A (311) slab of Ni2Cu5Sn4Sb4 (Cm, No. 8) was studied in r²SCAN, where its r²SCAN adsorption energy of S equals -0.81 eV.
Within r²SCAN, Co2Si-type Ni2Ge (slab: large) (remark: −1.67 eV on another face) is found to have a r²SCAN adsorption energy of S of -1.18 eV.
Within r²SCAN, Li2Y3Au3 (P6_3/mcm, No. 193) (remark: −3.60 eV and −3.47 eV on other faces) is found to have a r²SCAN adsorption energy of S of -2.56 eV.